Calculated properties

compound, theory, remark, result
a-Ti64Zr21Si15, r²SCAN, a learned potential made the glass, density 5.002 g/cm³; mean coordination 11.9; mean bond length 2.930 Å; formation energy -0.172 eV/atom
non-crystalline Hf0.84Lu0.16O0.768N0.768, r²SCAN+rVV10, a learned potential made the glass, density 10.18 g/cm³; Young's modulus 159 GPa; mean coordination of the cations 5.90; mean bond length 2.161 Å; formation energy -2.71 eV/atom
non-crystalline 49.5ZnO·26.8GeO2·20.6WO3·3.1In2O3, r²SCAN+rVV10, a learned potential made the glass, density 5.545 g/cm³; Young's modulus 61.6 GPa; mean coordination of the cations 4.49; mean bond length 1.911 Å; formation energy -1.85 eV/atom
non-crystalline Ge37As22Sb11Te30, r²SCAN+rVV10, a learned potential made the glass, density 5.467 g/cm³; Young's modulus 33.9 GPa; mean coordination 3.12; mean bond length 2.627 Å; formation energy 0.0893 eV/atom
non-crystalline 57.1TiO2·28.6HfO2·14.3La2O3, r²SCAN+rVV10, a learned potential made the glass, density 5.952 g/cm³; Young's modulus 111 GPa; mean coordination of the cations 6.27; mean bond length 2.156 Å; formation energy -3.57 eV/atom
amorphous Ti87Bi13 oxide, r²SCAN+rVV10, a learned potential made the glass, density 4.798 g/cm³; Young's modulus 116 GPa; mean coordination of the cations 5.89; mean bond length 2.016 Å; formation energy -3.09 eV/atom
amorphous Mo41B40W19, r²SCAN, a learned potential made the glass, density 10.83 g/cm³; mean coordination 11.6; mean bond length 2.564 Å; formation energy -0.0381 eV/atom
a-Ni42Zn30Au10P18, r²SCAN, a learned potential made the glass, density 8.873 g/cm³; mean coordination 11.1; mean bond length 2.579 Å; formation energy -0.268 eV/atom
a-Fe66Si15B19, r²SCAN, a learned potential made the glass, density 6.803 g/cm³; mean coordination 11.9; mean bond length 2.459 Å; formation energy -0.0590 eV/atom
non-crystalline Si0.95Mg0.05O1.593N0.238, r²SCAN+rVV10, a learned potential made the glass, density 2.438 g/cm³; Young's modulus 92.4 GPa; mean coordination of the cations 4.02; mean bond length 1.666 Å; formation energy -2.66 eV/atom
a-Co68Mo12P14C6, r²SCAN, a learned potential made the glass, density 8.421 g/cm³; mean coordination 11.8; mean bond length 2.499 Å; formation energy 0.0357 eV/atom
non-crystalline La0.41Si0.35Al0.24O1.218N0.305, a learned potential, -, density 4.496 g/cm³; number density 70.40 atoms/nm³; mean coordination of the cations 5.32
a-Ca67Zr20La13, r²SCAN, a learned potential made the glass, density 2.732 g/cm³; mean coordination 12.2; mean bond length 3.775 Å; formation energy 0.168 eV/atom
non-crystalline 71SiO2·22.6Al2O3·6.5La2O3, r²SCAN+rVV10, a learned potential made the glass, density 2.911 g/cm³; Young's modulus 76.7 GPa; mean coordination of the cations 4.38; mean bond length 1.821 Å; formation energy -3.12 eV/atom
non-crystalline Ge25Te25S50, r²SCAN+rVV10, a learned potential made the glass, density 3.631 g/cm³; Young's modulus 16.7 GPa; mean coordination 2.52; mean bond length 2.349 Å; formation energy -0.175 eV/atom
non-crystalline 73.4SiO2·15.2K2O·11.4B2O3, r²SCAN+rVV10, a learned potential made the glass, density 2.180 g/cm³; Young's modulus 39.9 GPa; mean coordination of the cations 4.48; mean bond length 2.050 Å; formation energy -2.80 eV/atom